Compound & Symmetry & Theory & net magnetization [Bohr magnetons per atom] \\
\hline
SrFe₁₂B₆ & R3̄m & r2SCAN meta-GGA & 1.39 \\